DFT results

PBEsol+DMFT gives tetragonal Co2Ni3 (I4/mmm) a long-time d-shell moment in the paramagnet (maximum over sites) of 1.050 μB, a largest instantaneous d-electron local moment of 1.677 μB and a quasiparticle mass enhancement of 2.428.